Computed values

With PBEsol ΔSCF on r2SCAN+rVV10 geometries, we obtain for a surface Zn atom (bonded to H and 3 O; 1.2 Å below the adsorbate-free surface's top heavy atom) beside reacted trisilylamine (split into H8NSi3 (on O and Zn) and H (on Zn)) on hydroxylated wurtzite ZnO(0001), with 5.6 bridging OH per nm² (coverage 0.92 per nm²) (remark: its lab check passed, but had no case like this; the slab has an unscreened polarization field; the slab's own field lowers the top's lines by roughly 0.2 eV against the substrate's; its calibration, in a metal, may not carry over; other products may be lower) a core-level Zn 2p3/2 binding energy (from the vacuum level of the adsorbate-free surface, calibrated to one measured line) of 1024.09 eV. With r2SCAN ΔSCF on r2SCAN+rVV10 geometries, we obtain for a Zn atom (in C2H5Zn; bonded to C, and to 3 S of the surface) of the adsorbed product of the step S-H* + ZnEt2 → S-ZnEt* + C2H6 on zinc-blende ZnS(110), with one H2S for each top Zn, a third of them split into SH and H (coverage 0.82 per nm²) (remark: its lab check passed, but had no case like this; the surface is metastable, as it has a lower form; its calibration, in a metal, may not carry over; the product may have lower forms) a core-level Zn 2p3/2 binding energy (from the vacuum level of the adsorbate-free surface, calibrated to one measured line) of 1025.91 eV. Calculations on a surface Zn atom (bonded to 4 O; 2.5 Å below the adsorbate-free surface's top heavy atom; one of 2 alike) beside the adsorbed product of the step O-InCl2* + H2O → O-InCl(OH)* + HCl (earlier: InCl3 monomer binds at O-H and loses Cl as HCl) on amorphous InGaZnO4 with 6.9 OH per nm² (coverage 0.86 per nm²) with HSE06 ΔSCF on r2SCAN+rVV10 geometries (remark: its lab check passed, but had no case like this; one small patch, and a learned potential made the glass; the surface is metastable, as it has a lower form; its calibration, in a metal, may not carry over; the product may have lower forms) yield a core-level Zn 2p3/2 binding energy (from the vacuum level of the adsorbate-free surface, calibrated to one measured line) of 1025.81 eV.